## CdSbO2Cl [Pbcm]
r2SCAN meta-GGA results
crystallographic density D_x: 5.72 g/cm³
ΔE vs. competing phases: 16 meV atom⁻¹
cohesive energy: 3.48 eV per atom

## RhSi₂Tc [No. 31]
r2SCAN meta-GGA results
crystallographic density D_x: 7.80 g/cm³
ΔE vs. competing phases: 117 meV atom⁻¹
cohesive energy: 5.83 eV per atom
DOS at the Fermi level: 0.30 per eV per atom

## FeP [P42/mmc]
DFT (PBE) results
crystallographic density D_x: 5.86 g/cm³
ΔE vs. competing phases: 422 meV atom⁻¹
cohesive energy: 4.40 eV per atom
DOS at the Fermi level: 0.60 per eV per atom
experiment: FeP (orthorhombic, Pnma): density = 6.07 g/cm³

## CaHf₂O₆Sr [No. 121]
r2SCAN meta-GGA results
crystallographic density D_x: 7.26 g/cm³
ΔE vs. competing phases: 36 meV atom⁻¹
cohesive energy: 6.98 eV per atom